First-principles data

[DFT-PBEsol] BaPb2SrO4 (space group P4/mmm) (remark: doubtful: the cell and its end members may not have kept one structure): energy of mixing from Ba3SrO4 and Pb3SrO4 in the Pm-3m structure = -16.26 meV/atom